Calculated properties

Crystal, Symmetry, Functional, Result
Nb2Fe5GaB2, P4/mbm, DFT-r2SCAN, minimum Fe–B interatomic distance 2.10 angstrom; minimum Nb–B interatomic distance 2.46 angstrom; minimum Fe–Ga interatomic distance 2.49 angstrom
C₁₀H₁₂F₂O₂S, P2₁, r2SCAN+rVV10, minimum H–O interatomic distance 0.98 angstrom; minimum C–H interatomic distance 1.08 angstrom; minimum C–F interatomic distance 1.37 angstrom; shortest C–C distance 1.39 angstrom; minimum O–S interatomic distance 1.51 angstrom
Na₃NpO₄(OH)₂·2H₂O, P2₁/c, DFT-r2SCAN, minimum O–H interatomic distance 0.98 angstrom; minimum Np–O interatomic distance 1.89 angstrom; minimum Na–O interatomic distance 2.31 angstrom
Ga1 Ge1 Sr1, P6₃/mmc, DFT-r2SCAN, minimum Ga–Ge interatomic distance 2.53 angstrom; minimum Sr–Ga interatomic distance 3.18 angstrom; minimum Sr–Ge interatomic distance 3.26 angstrom
Ge2 In2 Zr5, Cmce, DFT-r2SCAN, shortest Ge–Ge distance 2.64 angstrom; minimum Zr–Ge interatomic distance 2.70 angstrom; minimum Zr–In interatomic distance 2.94 angstrom
Al4 Ca2 Co1 Ge2, I4/mmm, DFT-r2SCAN, minimum Co–Al interatomic distance 2.43 angstrom; minimum Al–Ge interatomic distance 2.72 angstrom; minimum Ca–Ge interatomic distance 2.98 angstrom
Y2SnTe, P4/mmm, r2SCAN+rVV10, minimum Y–Sn interatomic distance 3.08 angstrom; minimum Y–Te interatomic distance 3.08 angstrom
Y2Pd3Ga4Al, P-4m2, DFT-r2SCAN, minimum Pd–Ga interatomic distance 2.44 angstrom; minimum Ga–Al interatomic distance 2.57 angstrom; minimum Y–Ga interatomic distance 3.15 angstrom